Computed values

Formula & Symmetry & System & Method & Work function φ [eV] \\
\hline
MgLaPdSi$_{2}$ & I$\bar{4}$m2, #119 & (100) surface plane, 12.5 Å film & HSE06 & 3.77 \\
UCu$_{2}$P$_{2}$ & P$\bar{3}$m1, #164 & (11$\bar{2}$0) surface plane, 5.8 Å film & LDA & 3.95 \\